Calculated properties

## V_O near the a-SiO2/1L-MoS2 interface, z = 4.1 Å into a-SiO2 (z = 0 at interface 1), bonding neighbors: 2 Si
HISS results
remark: one site in one model; one charge is only metastable; includes a wider rearrangement of the stack; the same calculation in HSE06 missed its lab check
(+2/0) charge transition level above the VBM of monolayer MoS2: -0.36 eV

## interstitial O atom close to the interface of amorphous HfO2 with single-layer MoS2, z = 3.7 Å into a-HfO2 (z = 0 at interface 2), bonding neighbors: q = +1, 1 Hf + 1 O, and q = -2, 3 Hf
TASK results
remark: one site in one model; the defect moves or rebonds away from this site; its depth differs with its charge; the same calculation in HSE06 missed its lab check
(0/-2) charge transition level above the VBM of monolayer MoS2: 1.03 eV